When the 90° Shockley partial in GaP (space group F4̄3m) (Burgers vector 1/6⟨112⟩, line along ⟨110⟩, glide plane (111), core structure: glide set, with the single-period reconstruction, dipole array with cores 19 Å apart) is calculated with r2SCAN (remark: not checked against measurements; the cell has little or no gap, so it may not be converged), the minimum bond angle at the Ga core is 96 degrees and the max. bond angle, Ga dislocation core is 136 degrees.
We ran r2SCAN on the perfect screw dislocation in GaSb (space group F4̄3m) (slip vector 1/2⟨110⟩, dislocation line ∥ ⟨110⟩, minimum-energy core of those found, 21 Å between the two cores of the dipole) (remark: not checked against measurements) and found that its θ_min (dislocation core) is 86 degrees, its maximum bond angle at the dislocation core is 130 degrees, its min. ΔV_Voronoi/V_bulk at the core is -7.2 % and its upper limit of the per-atom Voronoi volume change with respect to the perfect crystal, core region is 9.9 %.
When the 30° Shockley partial in ZnSe (space group F-43m) (Burgers vector 1/6⟨112⟩, line along ⟨110⟩, glide plane (111), lowest core structure found, dipole array with cores 19 Å apart) is calculated with r2SCAN (remark: not checked against measurements), the minimum bond angle at the Se core is 85 degrees, the max. bond angle, Se dislocation core is 134 degrees, the (ΔV/V_bulk)_min of the atomic Voronoi cells at the Se core is -2.4 % and the most positive relative deviation of an atom's Voronoi cell volume from its bulk value at the Se core is 8.7 %.
When the perfect 60° dislocation in CdTe (space group F4̄3m) (Burgers vector 1/2⟨110⟩, line along ⟨110⟩, glide plane (111), core structure: glide set, with a 5/7 ring and a single period, dipole array with cores 22 Å apart) is calculated with r2SCAN (remark: not checked against measurements), the minimum bond angle at the Te core is 83 degrees, the max. bond angle, Te dislocation core is 134 degrees, the (ΔV/V_bulk)_min of the atomic Voronoi cells at the Te core is -5.6 % and the most positive relative deviation of an atom's Voronoi cell volume from its bulk value at the Te core is 9.8 %.
When the Lomer edge dislocation in Ge (space group Fd-3m) (Burgers vector 1/2⟨110⟩, line along ⟨110⟩, glide plane (001), core structure: 5/7 ring, dipole array with cores 20 Å apart) is calculated with r2SCAN (remark: not checked against measurements; the cell has little or no gap, so it may not be converged; the crystal between the cell's cores is strongly sheared), the θ_min (dislocation core) is 97 degrees and the maximum bond angle at the dislocation core is 129 degrees.
We ran r2SCAN on the 30° Shockley partial in BAs (space group F-43m) (Burgers vector 1/6⟨112⟩, line along ⟨110⟩, glide plane (111), core structure: shuffle set, without the glide set's core column, dipole array with cores 16 Å apart) (remark: not checked against measurements) and found that its minimum bond angle at the B core is 102 degrees, its max. bond angle, B dislocation core is 119 degrees, its (ΔV/V_bulk)_min of the atomic Voronoi cells at the B core is -4.7 % and its most positive relative deviation of an atom's Voronoi cell volume from its bulk value at the B core is 28.8 %.
We ran r2SCAN on the 90° Shockley partial in AlSb (space group F4̄3m) (Burgers vector 1/6⟨112⟩, line along ⟨110⟩, glide plane (111), core structure: glide set, with the single-period reconstruction, dipole array with cores 21 Å apart) (remark: not checked against measurements; the cell has little or no gap, so it may not be converged) and found that its minimum bond angle at the Al core is 96 degrees and its max. bond angle, Al dislocation core is 135 degrees.
We ran r2SCAN on the perfect 60° dislocation in AsGa (space group F4̄3m) (Burgers vector 1/2⟨110⟩, line along ⟨110⟩, glide plane (111), core structure: glide set, with a 5/7 ring and a single period, dipole array with cores 20 Å apart) (remark: not checked against measurements) and found that its minimum bond angle at the Ga core is 93 degrees, its max. bond angle, Ga dislocation core is 143 degrees, its (ΔV/V_bulk)_min of the atomic Voronoi cells at the Ga core is -6.6 % and its most positive relative deviation of an atom's Voronoi cell volume from its bulk value at the Ga core is 16.6 %.
When the basal 30° Shockley partial in AlN (space group P63mc) (Burgers vector 1/3⟨1-100⟩, line along ⟨11-20⟩, glide plane (0001), core structure: shuffle set, without the glide set's core column, dipole array with cores 14 Å apart) is calculated with r2SCAN (remark: not checked against measurements), the minimum bond angle at the Al core is 101 degrees, the max. bond angle, Al dislocation core is 119 degrees, the (ΔV/V_bulk)_min of the atomic Voronoi cells at the Al core is -2.6 % and the most positive relative deviation of an atom's Voronoi cell volume from its bulk value at the Al core is 31.3 %.
We ran r2SCAN on the perfect 60° dislocation in BN (space group F-43m) (Burgers vector 1/2⟨110⟩, line along ⟨110⟩, glide plane (111), lowest core structure found, dipole array with cores 12 Å apart) (remark: not checked against measurements) and found that its minimum bond angle at the B core is 97 degrees, its max. bond angle, B dislocation core is 139 degrees, its (ΔV/V_bulk)_min of the atomic Voronoi cells at the B core is -8.7 % and its most positive relative deviation of an atom's Voronoi cell volume from its bulk value at the B core is 26.0 %.
We ran r2SCAN on the basal 90° Shockley partial in InN (space group P6₃mc) (b = 1/3⟨1-100⟩, line direction ⟨11-20⟩, slip plane (0001), lowest-energy core structure found, dislocation dipole array with core separation 12 Å) (remark: not checked against measurements; the cell has little or no gap, so it may not be converged) and found that its minimum bond angle at the N core is 76 degrees and its max. bond angle, N dislocation core is 151 degrees.